amorphous Ta0.6La0.4O2.1 on Si | r²SCAN (remark: a learned potential made the glass; this method failed its lab check) | insulator density: 6.971 g/cm³ | insulator's optical permittivity: 3.985
amorphous Zn0.6Ho0.4O1.2 on GaN | r²SCAN (remark: a learned potential made the glass) | insulator density: 7.035 g/cm³ | insulator's optical permittivity: 3.891
amorphous La0.6Zr0.4O1.7 on SiGe3 | r²SCAN (remark: a learned potential made the glass; this method failed its lab check) | insulator density: 5.717 g/cm³ | insulator's optical permittivity: 4.247
a-Zr0.8Mg0.2O1.8/4H-SiC heterojunction | r²SCAN (remark: a learned potential made the glass) | insulator density: 4.892 g/cm³ | insulator's optical permittivity: 4.173
a-Hf0.5Si0.5O1.22N0.52/4H-SiC heterojunction | r²SCAN (remark: a learned potential made the glass) | insulator density: 6.018 g/cm³ | insulator's optical permittivity: 3.731
amorphous Ca0.8Zr0.2O1.2 on GaN | r²SCAN (remark: a learned potential made the glass) | insulator density: 3.283 g/cm³ | insulator's optical permittivity: 3.344
a-Dy0.6Ga0.4O1.5/4H-SiC heterojunction | r²SCAN (remark: a learned potential made the glass) | insulator density: 7.137 g/cm³ | insulator's optical permittivity: 3.650
a-Sr0.6Hf0.4O1.4/4H-SiC heterojunction | r²SCAN (remark: a learned potential made the glass) | insulator density: 6.041 g/cm³ | insulator's optical permittivity: 3.359
a-Lu0.6Ga0.4O1.09N0.27/SiGe heterojunction | r²SCAN (remark: a learned potential made the glass; this method failed its lab check) | insulator density: 8.048 g/cm³ | insulator's optical permittivity: 4.066
amorphous La0.5Ta0.5O1.71N0.19 on InAs | r²SCAN (remark: a learned potential made the glass; this method failed its lab check) | insulator density: 6.932 g/cm³ | insulator's optical permittivity: 4.232
a-Hf0.8Si0.2O1.22N0.52/GaN heterojunction | r²SCAN (remark: a learned potential made the glass) | insulator density: 8.021 g/cm³ | insulator's optical permittivity: 4.433
a-Ta0.7Al0.3O2.2/GaN heterojunction | r²SCAN (remark: a learned potential made the glass) | insulator density: 5.950 g/cm³ | insulator's optical permittivity: 3.362